Computed values

crystal; symmetry; system; method; remark; workfunction [eV]; experimental value
W2MoSi6; C222, orthorhombic; (001) face, 13.2-Å-thick slab; PBEsol; -; 4.33; -
delafossite copper indium oxide; -; (10-10) face, 4.8-Å-thick slab; RPBE; -; 5.36; -
NbGe2; P6222; (0001) surface, 11.4 Å film; r2SCAN; -; 4.32; -
VReSi4; C2/m, monoclinic; (100) face, 15.3-Å-thick slab; PBE; -; 4.37; -
FeSb2 (iron diantimonide); -; (010)-cut slab, thickness ≈ 13 Å; PBEsol; doubtful; 4.69; -
TiNbO4; Cmmm, orthorhombic; (010) face, 6.8-Å-thick slab; r2SCAN; -; 4.16; -
full-Heusler Ni2MnSn; -; (110) face, 8.4-Å-thick slab; r2SCAN+rVV10; -; 4.51; -
Ta2AsP; P-6m2, hexagonal; (11-20) face, 6.6-Å-thick slab; AM05; -; 4.26; -
Nb2CN; R-3m, rhombohedral; (11-20) face, 7.9-Å-thick slab; PBE; -; 3.71; -
C40 vanadium disilicide; -; (0001) face, 4.2-Å-thick slab; r2SCAN; -; 4.35; VSi2 (P6222): work function 3.2 eV (298 K)
As (arsenic); -; (11-20)-cut slab, about 10 Å thick, with phosphorus in place of the outermost arsenic; HSE06; doubtful; 5.09; -
hcp hafnium; P63/mmc, hexagonal; (10-10) face, 8.3-Å-thick slab; PBE; -; 3.86; Hf (P63/mmc): work function 3.53 eV (Richardson plot, bulk metal, thermionic emission)